| crystal | space group | case | functional | result |
|---|---|---|---|---|
| scheelite-type YVO4 | I41/a | Ge atom occupying a vanadium lattice site, 25% Ge | r2SCAN | a-axis lattice constant 5.035 Å; c-axis lattice parameter 11.19 Å; average bond length at the dopant site (4 nearest neighbors) 1.766 Å; lattice volume change on a per-atom basis 0.164 % |
| SnGa4O7 | Pmn21 | Bi atom occupying a Sn lattice site, 1 in 4 | r2SCAN | a-axis lattice constant 12.89 Å; unit cell dimension b 5.324 Å; c-axis lattice parameter 5.072 Å; average bond length at the dopant site (3 nearest neighbors) 2.352 Å; lattice volume change on a per-atom basis -0.379 % |